1. one nitrogen atom introduced into the amorphous W64B20N16 structure, saddle point that sets the percolation threshold energy in one cell, nearby W at 1.98, 2.00 and 2.12 Å: r2SCAN (remark: a learned potential made the glass) q_Bader(N) -1.32 e, approximate V̄_N per atom 7.2 Å3, displacement of the most displaced host atom (W) 0.52 Å
2. thermal ALD of Cu on Cu(111) from [Cu(Me-amd)]2, then O3, doses: 10 Pa for 2 s then 100 Pa for 10 s, with 5 s purges, Me-amd: N,N'-dimethylacetamidinate: a mean-field microkinetic model on rev-vdW-DF2 (worse than guessing on published processes) (remark: this model missed its lab check; the growth of metal is probably false, as such processes give oxides; the precursor already loosens a ligand as it lands; the model has no sink for the precursor's carbon, so any that stays limits growth; saturation is unsure, as dense layers rebuild the surface; no growth of Cu, with solid CuO favoured; that may be false, as this functional puts deposition too far uphill) net Cu loading per cycle at T = 100 °C 0.00 atoms/nm²
3. gaseous Fe(CO)5, name: pentacarbonyliron: ωB97M-V//ωB97X-D3(BJ) (remark: not checked against measurements) vertical photodetachment energy of the anion (loosely associated fragments) 2.70 eV
4. gas-phase reaction MoOCl4 + SiH3OSiOSiH3 → MoO(SiCl(OSiH3)2)Cl3, second reactant: a molecular model of a twofold Si, which is a silylene; surface modeled: silica: transition-state theory with Eckart tunneling on PW6B95-D3(BJ)//ωB97X-D3(BJ) (remark: not checked against measurements; overstated, as the saddle lies below the reactants) log₁₀[k∞(100 °C)/(cm³ molec⁻¹ s⁻¹)] -9.6, log₁₀[k∞(200 °C)/(cm³ molec⁻¹ s⁻¹)] -9.6, log₁₀[k∞(300 °C)/(cm³ molec⁻¹ s⁻¹)] -10.0, log₁₀[k∞(400 °C)/(cm³ molec⁻¹ s⁻¹)] -10.6
5. Ge_2Si≡Ge• near SiO2 on relaxed Si0.25Ge0.75(001), 0.5 Å into the Si0.25Ge0.75 from interface 2, total charge 0, reaction: Ge• + NH3 → Ge-NH2 + H: HSE06 (remark: one path at one site in one model; the bonds that change differ from those named; the released atom ends up bonded, not free; an end point may not be fully relaxed; not checked against measurements) transition-state energy, ETS, with the bare neutral dangling bond and NH3 in the gas phase as the energy zero 1.14 eV, energy of the final state with respect to the neutral dangling bond plus free NH3 0.68 eV
6. gaseous SiF(NH2), name: amidofluorosilicon: binary-encounter-Bethe (BEB) theory on G0W0 levels//ωB97X-D3(BJ) (remark: not checked against measurements) rate coefficient for ionization by electron impact (Maxwell–Boltzmann distribution, k_BT_e = 2 eV) 2e-16 m³/s, rate coefficient for ionization by electron impact (Maxwell–Boltzmann distribution, k_BT_e = 3 eV) 1.5e-15 m³/s, rate coefficient for ionization by electron impact (Maxwell–Boltzmann distribution, k_BT_e = 5 eV) 9.4e-15 m³/s, rate coefficient for ionization by electron impact (Maxwell–Boltzmann distribution, k_BT_e = 10 eV) 4.7e-14 m³/s
7. CaF2 (space group Fm-3m), La on Ca's site, net spin 0 μB at charge -1 and 1 μB at charge -2: HSE06 + one-dimensional multiphonon theory (remark: a lower electronic state was found; such values missed their lab check badly, and real capture can be far faster) electron-capture cross section of the -1 charge state at 300 K, direct multiphonon process 1.3e-24 cm², electron-capture cross section of the -1 charge state at 450 K, direct multiphonon process 3.3e-23 cm², direct multiphonon rate coefficient for electron capture at T = 300 K into the defect with initial charge q = -1 2.1e-17 cm³/s
8. the gas-phase protolysis W(CH3O)Cl4 + CH3OH → W(CH3O)2Cl3 + HCl: PW6B95-D3(BJ)//ωB97X-D3(BJ) (remark: the same calculation in ωB97M-V missed its lab check on transition metals' reaction enthalpies; strong spin-orbit coupling is left out) enthalpy change of the reaction at 298 K -23.6 kJ mol⁻¹
9. TiN(111)/orthorhombic Hf0.5Zr0.5O2/TiN(111) stack with 5.6 additional O atoms per nm², Zr atom (bonded to 6 O at 2.05 to 2.26 Å and 1 F at 2.25 Å; bonded to the added F; 3.0 Å into the orthorhombic Hf0.5Zr0.5O2 from the electrode's outer plane that the polarization points away from) at interstitial F (2.1 Å into the orthorhombic Hf0.5Zr0.5O2 from the electrode's outer plane that the polarization points away from) in a stack: PBEsol ΔSCF on r²SCAN geometries (remark: atoms' shifts narrowly missed their lab check; one small model of the interface; the oxide has a head-to-head domain wall; a final state screened by an electron from the metal, up to 1 eV under the poorly screened one; the oxide's binding energies are probably too high) EB^F(Zr 3d, solid) − EB^V(Zr 3d, ZrF4 gas) -9.07 eV
10. ZnS (space group F-43m), interstitial Ag at the Zn core of the 30° Shockley partial, Burgers vector 1/6⟨112⟩, line along ⟨110⟩, glide plane (111), core structure: glide set, unreconstructed, one defect per 15.2 Å of line: r2SCAN (remark: this method missed its lab check in Si; includes the potential of a charged line, which depends on the cell) defect–dislocation interaction energy, attraction counted as positive, Fermi energy 0.99 eV above the valence band edge 0.22 eV, defect–dislocation interaction energy, attraction counted as positive, Fermi energy 1.88 eV above the valence band edge 1.41 eV
11. clean InSb(110) surface, reaction H2S(g) → SH* + H* (dissociative adsorption; SH goes to the In atom and H to the Sb atom) at two bonded surface atoms (bare In and bare Sb), 1.80 nm² slab cell: transition-state theory on HSE06-D3(BJ)//r²SCAN+rVV10 (remark: r2SCAN+rVV10 missed its lab check on barriers) base-10 logarithm of the per-site rate (s⁻¹, per free site) of barrier crossing from the gas at 1 Torr and 300 °C -0.4, base-10 logarithm of the per-site rate (s⁻¹, per free site) of barrier crossing from the gas at 1 Torr and 400 °C 0.1, base-10 logarithm of the per-site rate (s⁻¹, per free site) of barrier crossing from the gas at 1 Torr and 500 °C 0.5, log10 of the surface reaction rate constant in s⁻¹, starting from the adsorbed state, at 300 °C 3.4, log10 of the surface reaction rate constant in s⁻¹, starting from the adsorbed state, at 400 °C 4.8, log10 of the surface reaction rate constant in s⁻¹, starting from the adsorbed state, at 500 °C 5.9
12. In vacancy near the In-terminated InAs(001)/HfO2 interface, 3.5 Å into the InAs from interface 2, the lower cation-terminated (001) face of InAs against HfO2, at a site bonded to 4 As: r2SCAN (remark: one site in one model; the defect moves or rebonds away from this site; not converged with the cell's size; the same calculation in HSE06 missed its lab check) Hubbard U of the defect level, U_eff, with q = 0 as the middle charge state -0.75 eV
13. the gas-phase protolysis Ni(dmap)2 + CH3OH → Ni(CH3O)(dmap) + Hdmap, Hdmap: 1-dimethylamino-2-propanol, dmap: 1-dimethylamino-2-propoxide: PW6B95-D3(BJ)//ωB97X-D3(BJ) (ωB97X-V for some structures) (remark: the same calculation in ωB97M-V missed its lab check on activation energies; the saddle lies below the separated products; spin-contaminated) enthalpy of the singlet transition state relative to the separated reactants at 298 K 13.8 kJ mol⁻¹
14. monoclinic HfO2 (space group P21/c), Ca on Hf's site next to S on O's site, in its lowest form at each charge: r2SCAN (remark: not checked against measurements) lowest principal value of the elastic dipole tensor for q = +2, EF = E_VBM (positive = expansive) 15.4 eV, elastic dipole tensor, middle principal component, q = +2, EF at VBM, positive if the defect expands the lattice 20.3 eV, largest elastic dipole eigenvalue at charge +2, Fermi energy at the valence-band maximum (positive if the lattice expands) 29.9 eV
15. Ta4N5 (space group I4/m, #87), platinum interstitial: r2SCAN Pt Bader charge -0.05 e, Pt site moment, m(Pt) 0 μB, V_rel 10.8 Å3, d_min(Pt-N) 1.99 Å
16. V_O–2H complex near the a-Al2O3/monolayer MoS2 interface, in the amorphous Al2O3, 1.5 Å away from interface 1: r²SCAN+rVV10 (remark: one site in one model; includes a wider rearrangement of the stack; a lower structure may be missing; not checked against measurements) total detachment energy of 2 H to free atoms at unchanged charge state +2 4.57 eV, binding energy (positive if bound) relative to 2 free H atoms (Fermi level at the CBM of monolayer MoS2) 4.57 eV